LAK on r2SCAN geometries predicts that an In atom (neighbours O at 2.07, 2.13, 2.13, 2.17 and 2.17 Å; nearest metal Ga at 2.98 Å; 4.66 Å from the defect) at an O vacancy holding one H (charge 0; as H on metal; the missing O was bonded to 2 Ga and 1 Zn; nearest metals Zn at 1.7 Å, Ga at 1.7 Å, Ga at 2.7 Å, Ga at 3.6 Å and In at 3.8 Å) in InGaZnO4 (amorphous, low density, 4.75 g/cm³) (remark: not checked against measurements; a learned potential made the glass; it may ionize in a larger cell; the isotropic part lacks core polarization; this form is never the stable one in HSE06) has a ¹¹⁵In Fermi contact hyperfine coupling of 100 MHz, a ¹¹⁵In A-tensor principal value (smallest by absolute value) of 98.0 MHz, a principal value of A(¹¹⁵In) with the second-largest magnitude of 101 MHz and a principal value of A(¹¹⁵In) with the largest magnitude of 102 MHz.